Computed values

1. cubic Ca₂Ge: r2SCAN calculated smallest valence-to-conduction band gap at the same k-point 0.825 eV
2. AlSbO4 (P21/c), on the lattice of ScSbO4: PBEsol calculated smallest valence-to-conduction band gap at the same k-point 0.660 eV
3. Sn₃GeSe₄ (Cm), under 1.5 GPa pressure: LC-ωPBE calculated smallest valence-to-conduction band gap at the same k-point 4.816 eV
4. IrN2 (P21/c), -1.2% biaxial strain in the (010) plane: HSE06 calculated smallest valence-to-conduction band gap at the same k-point 1.950 eV, strain energy 8.553 meV/atom, ⟨σ∥⟩ (tension positive) -12.99 GPa
5. Zr2Pt2GeSi (R3m): B3PW91 calculated smallest valence-to-conduction band gap at the same k-point 2.571 eV
6. HgZn₃Ba₄As₄ (P1): HSE06 calculated smallest valence-to-conduction band gap at the same k-point 1.123 eV
7. Bi2Sb2SSeTe4 (Cm): optPBE-vdW calculated smallest valence-to-conduction band gap at the same k-point 0.472 eV
8. Pb₃Sn₂Se₂Te₃ (R3m): optB88-vdW calculated smallest valence-to-conduction band gap at the same k-point 0.338 eV